| Formula | Symmetry | Case | Functional | Remark | Result |
|---|---|---|---|---|---|
| LaCoAl6 | P4/mmm | - | HSE03 | - | lowest optical phonon frequency at Γ (imaginary shown as negative) 87.80 cm^-1 |
| UFeGa5 | P4/mmm | +2% uniaxial strain along [110] | GGA-PBEsol | doubtful | magnetic moment 0.16 Bohr magnetons per atom |
| PbInTlCaI6 | No. 146 | - | HSE | - | average electron effective mass 0.72 m₀ |
| C4H12CuN2O4 | No. 14 | 0.5 GPa | optB86b-vdW+U | - | magnetic moment 0.04 Bohr magnetons per atom |